DFT results

Na3CrH6 [C2/m] by mBJ -> computed bandgap 3.98 eV
ZrMoSi2C4 [P3m1], P3m1 ordering, 10% unlike pairs by GGA-PBEsol -> computed bandgap 0.00 eV